{"compound": "BrNSn2", "space_group": "C2/c", "method": "optB86b-vdW", "calculated Eg [eV]": 0.19}
{"compound": "AsBiCaSrZn", "space_group": "Pnma", "method": "HSE", "calculated Eg [eV]": 0.00}
{"compound": "CaCl6Cs2Sn", "space_group": "Fm-3m", "method": "HSE", "calculated Eg [eV]": 4.46}
{"compound": "BaO2Sr", "space_group": "I4_1/amd", "method": "HSE", "calculated Eg [eV]": 3.79}
{"compound": "AgBiTe2", "space_group": "R-3m", "method": "HSE", "calculated Eg [eV]": 0.37, "measured": "AgBiTe2 (rocksalt (B1), Fm-3m): band gap 0.3 eV"}
{"compound": "AlClCuSb", "space_group": "Pmm2", "method": "HSE", "calculated Eg [eV]": 0.00}
{"compound": "H3Li2Na", "space_group": "Immm", "method": "r2SCANh", "calculated Eg [eV]": 3.62}
{"compound": "S3SbSnTl", "space_group": "Cc", "method": "r²SCAN", "calculated Eg [eV]": 1.09}